Simulation summary

ωB97M-V//ωB97X-D3(BJ) run on gaseous Ru(dmbd), name: (2,3-dimethylbutadiene)ruthenium finished: Ru 5s share of the extra electron's orbital in the relaxed anion = 69 %, Ru 4d share of the extra electron's orbital in the relaxed anion = 4 %, share of the extra electron's orbital in the relaxed anion that lies outside the free atoms' occupied shells = 20 %, root-mean-square radius of the extra electron's orbital in the relaxed anion = 2.9 Å
ωB97M-V//ωB97X-D3(BJ) run on gaseous RuCl, name: ruthenium monochloride finished: Ru 5s share of the extra electron's orbital in the relaxed anion = 70 %, Cl 3p share of the extra electron's orbital in the relaxed anion = 8 %, Ru 4d share of the extra electron's orbital in the relaxed anion = 4 %, share of the extra electron's orbital in the relaxed anion that lies outside the free atoms' occupied shells = 15 %, root-mean-square radius of the extra electron's orbital in the relaxed anion = 2.2 Å
ωB97M-V//ωB97X-D3(BJ) run on gaseous Ru(chd), name: (1,3-cyclohexadiene)ruthenium finished: Ru 5s share of the extra electron's orbital in the relaxed anion = 67 %, Ru 4d share of the extra electron's orbital in the relaxed anion = 6 %, share of the extra electron's orbital in the relaxed anion that lies outside the free atoms' occupied shells = 20 %, root-mean-square radius of the extra electron's orbital in the relaxed anion = 2.9 Å
ωB97M-V//ωB97X-D3(BJ) run on gaseous RuMeF, name: fluoro(methyl)ruthenium (remark: a structure keeps a stray imaginary mode) finished: Ru 5s share of the extra electron's orbital in the relaxed anion = 48 %, Ru 4d share of the extra electron's orbital in the relaxed anion = 42 %, C 2p share of the extra electron's orbital in the relaxed anion = 7 %, root-mean-square radius of the extra electron's orbital in the relaxed anion = 1.8 Å
ωB97M-V//ωB97X-D3(BJ) run on gaseous Ru(cod), name: (1,5-cyclooctadiene)ruthenium (remark: more diffuse functions might bind the anion more) finished: Ru 5s share of the extra electron's orbital in the relaxed anion = 59 %, C 2s share of the extra electron's orbital in the relaxed anion = 4 %, share of the extra electron's orbital in the relaxed anion that lies outside the free atoms' occupied shells = 32 %, root-mean-square radius of the extra electron's orbital in the relaxed anion = 3.3 Å